Simulation summary

HSE predicts that InGeTe₃ (space group R3̄) has a computed band gap Eg of 1.3 eV.
r²SCAN predicts that KAsS₂ (space group Cc) has a static εr of 10.